| Compound | Symmetry | System | Functional | Remark | Result |
|---|---|---|---|---|---|
| Na3AuTe2 | I4132 | - | SevenNet-0 (machine-learned potential) | - | enthalpy of formation -0.78 eV per atom |
| AuVZr2 | P4/mmm, No. 123 | - | AM05 | - | density of states within about 0.2 eV of the Fermi energy 1.207 states/eV per atom; mean Fermi velocity ⟨vF⟩ 2.859 10⁵ m/s |
| cubic perovskite NbNaO3 | - | at 2 GPa | HSE06 hybrid DFT | without LO-TO splitting | highest phonon wavenumber at q = 0 (without LO–TO splitting) 549 cm-1 |
| Zn5Au2Y | Immm, No. 71 | - | PET-OMAD-S (machine-learned potential) | - | enthalpy of formation -0.36 eV per atom |
| La6GeTe3S2 | C2/m, No. 12 | +1.2% uniaxial strain along [010] | DFT (PBEsol) | - | atomic volume 29.4 Å3/atom |
| Rh5GaAs | P4/mmm | on the lattice of Pt5GaAs | r2SCAN meta-GGA | - | avg. NN distance rNN 2.610 Å; average distance from the Rh site to its first coordination shell 2.739 Å |
| Sn2PbBeAs4 | I-4, No. 82 | - | DFT (PBEsol) | - | atomic volume 27.0 Å3/atom |
| Pb2MgSn2Se5 | R-3m | - | HSE06 hybrid DFT | - | computed bandgap energy 0.30 eV |
| cubic NbSrO3 | - | - | TPSS | - | density of states within about 0.2 eV of the Fermi energy 0.241 states/eV per atom |
| Pt4P2O9 | Pnma, No. 62 | - | HSE06 hybrid DFT | - | computed Eg (direct) 1.388 eV |
| AlGaHgSe3Te | P1, No. 1 | - | HSE06 hybrid DFT | - | electron band mass 0.16 mₑ |
| AlCu6Ti5 | Immm, No. 71 | - | r2SCAN meta-GGA | - | unit-cell edge length a 4.199 Å; lattice constant b 6.435 Å; cell length c 12.47 Å; calculated density 6.383 g cm⁻³; avg. NN distance rNN 2.561 Å; minimum first-shell coordination distance d_min of Ti 2.569 Å |